First-principles data

At the PBEsol level, MgHgZn2Te4 [P-4m2] (-0.75% uniaxial strain along [100]) shows a directional harmonic mean hole mass ⟨1/mh*⟩⁻¹ of 0.157 m_e.